Simulation summary

Task: estimate the r2SCAN meta-GGA result for Sc5Pt3 in P4/ncc.
Answer: mean Bader basin volume (Sc) 11.9 Å³ and mean Bader basin volume (Pt) 33.4 Å³

Q: What does r2SCAN+rVV10 give for Ac4NiRhBr2 in P2/m?
A: The mean Bader basin volume (Ac) is 30.1 Å³, the mean Bader basin volume (Ni) is 29.3 Å³, the mean Bader basin volume (Rh) is 33.4 Å³ and the mean Bader basin volume (Br) is 38.7 Å³.

Q: What does r2SCAN meta-GGA give for PdAg3Zn4 in Pmna?
A: The mean Bader basin volume (Pd) is 17.4 Å³, the mean Bader basin volume (Ag) is 17.0 Å³ and the mean Bader basin volume (Zn) is 13.5 Å³.

Q: What does r2SCAN meta-GGA give for Rh2Pt3Cu in P4/mmm?
A: The mean Bader basin volume (Rh) is 13.4 Å³, the mean Bader basin volume (Pt) is 16.1 Å³ and the mean Bader basin volume (Cu) is 10.2 Å³.

Task: estimate the r2SCAN meta-GGA result for Pt9AgZn2 in P4/mmm.
Answer: mean Bader basin volume (Pt) 16.5 Å³, mean Bader basin volume (Ag) 13.3 Å³ and mean Bader basin volume (Zn) 9.7 Å³

Q: What does r2SCAN meta-GGA give for YPt5Ge2 in Immm?
A: The mean Bader basin volume (Y) is 15.2 Å³, the mean Bader basin volume (Pt) is 19.4 Å³ and the mean Bader basin volume (Ge) is 12.8 Å³.

Task: estimate the r2SCAN meta-GGA result for SrPt4P6 in C2/c.
Answer: mean Bader basin volume (Sr) 16.4 Å³, mean Bader basin volume (Pt) 20.2 Å³ and mean Bader basin volume (P) 15.7 Å³

Q: What does r2SCAN meta-GGA give for TiPd3In in C2/c?
A: The mean Bader basin volume (Ti) is 10.2 Å³, the mean Bader basin volume (Pd) is 17.8 Å³ and the mean Bader basin volume (In) is 15.8 Å³.

Task: estimate the r2SCAN meta-GGA result for Cu2MgSiSeS3 in Cm.
Answer: mean Bader basin volume (Cu) 14.2 Å³, mean Bader basin volume (Mg) 6.6 Å³, mean Bader basin volume (Si) 6.7 Å³, mean Bader basin volume (Se) 31.1 Å³ and mean Bader basin volume (S) 27.4 Å³

Q: What does r2SCAN meta-GGA give for CoZn in P4/nmm?
A: The mean Bader basin volume (Co) is 11.5 Å³ and the mean Bader basin volume (Zn) is 12.9 Å³.

Q: What does r2SCAN meta-GGA give for Y3Mg3Ag2 in P-62m?
A: The mean Bader basin volume (Y) is 19.7 Å³, the mean Bader basin volume (Mg) is 21.5 Å³ and the mean Bader basin volume (Ag) is 40.2 Å³.

Q: What does r2SCAN+rVV10 give for CsErZnSe3 in Cmcm?
A: The mean Bader basin volume (Cs) is 37.1 Å³, the mean Bader basin volume (Er) is 15.3 Å³, the mean Bader basin volume (Zn) is 14.1 Å³ and the mean Bader basin volume (Se) is 36.0 Å³.

Task: estimate the r2SCAN meta-GGA result for YTa7O19 in P-6c2.
Answer: mean Bader basin volume (Y) 13.4 Å³, mean Bader basin volume (Ta) 8.9 Å³ and mean Bader basin volume (O) 13.2 Å³

Q: What does r2SCAN meta-GGA give for Pd5PtAg6 in Immm?
A: The mean Bader basin volume (Pd) is 16.3 Å³, the mean Bader basin volume (Pt) is 18.5 Å³ and the mean Bader basin volume (Ag) is 15.4 Å³.

Task: estimate the r2SCAN+rVV10 result for C11H8Fe2O7S2 in P-1.
Answer: mean Bader basin volume (Fe) 9.4 Å³, mean Bader basin volume (H) 6.3 Å³, mean Bader basin volume (C) 8.9 Å³, mean Bader basin volume (O) 18.7 Å³ and mean Bader basin volume (S) 22.9 Å³

Task: estimate the r2SCAN meta-GGA result for Mn2RhIr6 in C2/m.
Answer: mean Bader basin volume (Mn) 9.4 Å³, mean Bader basin volume (Rh) 14.1 Å³ and mean Bader basin volume (Ir) 15.5 Å³

Q: What does r2SCAN meta-GGA give for NaMg2RuH7 in P63/mmc?
A: The mean Bader basin volume (Na) is 9.3 Å³, the mean Bader basin volume (Mg) is 5.9 Å³, the mean Bader basin volume (Ru) is 17.9 Å³ and the mean Bader basin volume (H) is 9.8 Å³.

Q: What does r2SCAN meta-GGA give for Ti2Pd2In in P4/mbm?
A: The mean Bader basin volume (Ti) is 10.6 Å³, the mean Bader basin volume (Pd) is 21.1 Å³ and the mean Bader basin volume (In) is 21.4 Å³.

Task: estimate the r2SCAN meta-GGA result for HfAu4 in I4/m.
Answer: mean Bader basin volume (Hf) 12.6 Å³ and mean Bader basin volume (Au) 19.1 Å³

Q: What does r2SCAN+rVV10 give for GdTeI in Pmmn?
A: The mean Bader basin volume (Gd) is 18.6 Å³, the mean Bader basin volume (Te) is 46.4 Å³ and the mean Bader basin volume (I) is 50.8 Å³.

Q: What does r2SCAN meta-GGA give for V2Rh9Al in P4/mmm?
A: The mean Bader basin volume (V) is 9.0 Å³, the mean Bader basin volume (Rh) is 15.4 Å³ and the mean Bader basin volume (Al) is 5.9 Å³.

Task: estimate the r2SCAN meta-GGA result for La2OS2 in Ibam.
Answer: mean Bader basin volume (La) 20.4 Å³, mean Bader basin volume (O) 12.5 Å³ and mean Bader basin volume (S) 29.9 Å³

Task: estimate the r2SCAN meta-GGA result for Hf in Fm-3m.
Answer: mean Bader basin volume (Hf) 22.3 Å³

Q: What does r2SCAN meta-GGA give for Ra2HfSnO6 in Fm-3m?
A: The mean Bader basin volume (Ra) is 24.1 Å³, the mean Bader basin volume (Hf) is 9.9 Å³, the mean Bader basin volume (Sn) is 9.9 Å³ and the mean Bader basin volume (O) is 13.3 Å³.

Task: estimate the r2SCAN+rVV10 result for K3Pr2HoTe6 in C2/m.
Answer: mean Bader basin volume (K) 22.3 Å³, mean Bader basin volume (Pr) 22.2 Å³, mean Bader basin volume (Ho) 17.7 Å³ and mean Bader basin volume (Te) 51.4 Å³

Task: estimate the r2SCAN meta-GGA result for Ni8SbP2 in C2/m.
Answer: mean Bader basin volume (Ni) 11.0 Å³, mean Bader basin volume (Sb) 17.5 Å³ and mean Bader basin volume (P) 12.1 Å³

Q: What does r2SCAN+rVV10 give for C14H16N14Zn in C2/m?
A: The mean Bader basin volume (Zn) is 9.2 Å³, the mean Bader basin volume (C) is 9.9 Å³, the mean Bader basin volume (N) is 13.4 Å³ and the mean Bader basin volume (H) is 5.6 Å³.

Task: estimate the r2SCAN meta-GGA result for SmCoGa2 in Cmmm.
Answer: mean Bader basin volume (Sm) 19.2 Å³, mean Bader basin volume (Co) 15.8 Å³ and mean Bader basin volume (Ga) 19.6 Å³

Task: estimate the r2SCAN meta-GGA result for Y2RuPd in Fm-3m.
Answer: mean Bader basin volume (Y) 14.8 Å³, mean Bader basin volume (Ru) 27.0 Å³ and mean Bader basin volume (Pd) 24.7 Å³

Q: What does r2SCAN+U give for BaCoRuO6 in P312?
A: The mean Bader basin volume (Ba) is 25.1 Å³, the mean Bader basin volume (Co) is 6.9 Å³, the mean Bader basin volume (Ru) is 9.2 Å³ and the mean Bader basin volume (O) is 13.9 Å³.

Q: What does r2SCAN meta-GGA give for Nb12RhAu3 in Pmmm?
A: The mean Bader basin volume (Nb) is 16.0 Å³, the mean Bader basin volume (Rh) is 21.2 Å³ and the mean Bader basin volume (Au) is 22.8 Å³.

Task: estimate the r2SCAN meta-GGA result for MnRhAs6 in C2/m.
Answer: mean Bader basin volume (Mn) 11.6 Å³, mean Bader basin volume (Rh) 17.2 Å³ and mean Bader basin volume (As) 21.0 Å³